Compound & Case & Functional & Remark & ΔE_rxn per additional molecule for a coverage change from 2.33 to 3.11 nm⁻² (exothermic if negative) [eV] \\
\hline
pristine (110) surface of rutile SnO₂ & ordered monolayer of the carboxylic acid C3H6O2 (R-COOH → RCOO* + H*, R = ethyl, H* on a surface anion) & rev-vdW-DF2 & not checked against measurements; sensitive to the slab's thickness; a small difference, which magnifies errors & -1.9 \\